DFT results

r2SCAN with HSE06 band edges gives Zr_{Y} in monoclinic Y4Al2O9 (Wyckoff position 4e (0.02, 0.1, 0.31), at the chemical potential limit most favorable to the defect) (remark: further charges may be stable) a formation energy with Fermi level in mid gap of -1.00 eV.

r2SCAN+rVV10 predicts that the (11-20) surface of ZnInAsTe (space group R3m) (ending in ZnInAsTe over ZnInAsTe) has a surface energy of 0.58 J/m².

HSE06 predicts that a (1 1 0) slab of fergusonite lanthanum orthoniobate (space group C2/c) (La termination above O, from the bulk band edges) has an ionization energy of 6.00 eV.

r2SCAN+rVV10 predicts that a (1 1 1) slab of vacancy-ordered double perovskite rubidium hexachlorozirconate (space group Fm-3m) (RbCl3 termination above Zr) has an outer atoms move out from slab middle (Cl) of 0.01 Å and an outer atoms move out from slab middle (Rb) of -0.23 Å.

r²SCAN gives diffusion of the F_{O}-V_{O} complex in bixbyite scandium(III) oxide (space group Ia-3) (q = +3) (remark: The guest and the vacancy have formal charges of one sign, so they may repel, and be kept together only by the definition) a migration barrier (in all three dimensions) of 1.09 eV and a top of the highest hop in which the guest moves of 0.95 eV.

r2SCAN+rVV10 gives a (1 0 -3) slab of C9H4FeN2O4 (space group P21/c) (O (out of ON) termination above H, C (out of FeC2ON), a half layer of C4O2H2, FeCON (out of FeC2ON), C2OH, ON, C6H2, N (out of ON) and C2OH) a moment within spheres of topmost atoms (Fe) of 3.30 μB.

r2SCAN+rVV10 with HSE06 band edges gives Sb_{Sn} in 4H-stannic sulfide (growth conditions most conducive to defect formation) a formation energy with Fermi level at valence band top (charge +1) of -0.97 eV and a formation energy with Fermi level at valence band top (charge -1) of 2.27 eV.

r²SCAN predicts that the (010) surface of LiLa2ReO6 (space group P21/c) (ending in O over O) has a tensile surface stress averaged over directions of -0.5 N/m.

HSE06 predicts that Mg_{Lu} in M-type lutetium orthotantalate has a transition level above valence band (+3/+2) of 0.26 eV and a transition level below conduction band (+3/+2) of 5.46 eV.

r²SCAN predicts that a (1 1 0) slab of CuAlGeSe4 (space group I-4) (a half layer of AlSe2 termination above Se) has a mean surface energy of 0.59 J/m², a filled surface states above valence top of 0.69 eV, an empty surface states below conduction bottom of 0.15 eV and a mean tensile surface stress averaged over directions of 0.2 N/m.

r²SCAN predicts that a (1 0 3) slab of Sc4BBi2 (space group I4/mmm) (Sc termination above ScB and, on the other side, Bi termination above Sc) has a mean surface energy of 1.14 J/m² and a mean tensile surface stress averaged over directions of 0.8 N/m.

r²SCAN gives the (001) surface of BaZrN2 (space group P4/nmm) (ending in Ba over N, from the bulk band edges) an electron affinity of 0.73 eV.